Computed values

crystal & system & functional & zero-point correction to the co-adsorption energy of both molecules before reaction [eV] & zero-point correction to the reaction energy (from the separated reactants to the separated products) [eV] \\
\hline
SiO$_2$(101) (α-cristobalite, 4.9 single silanols/nm²) & reaction O-H* + SiMe3(NHSiMe3) + MeNH2 → O-SiMe3* + SiMe3(NH2) + MeNH2 (first ligand exchange), 1.63 nm² supercell & r2SCAN+rVV10 & 0.03 & 0.01 \\